Simulation summary

Formula  Symmetry  Theory  B$_{R}$ (300 K, r2SCAN) [GPa]
Na$_{2}$AgP  Cmcm, orthorhombic  r2SCAN, Reuss's bound at 300 K  31
MoCoB4  P-6m2  r2SCAN, Reuss's bound at 300 K  265.7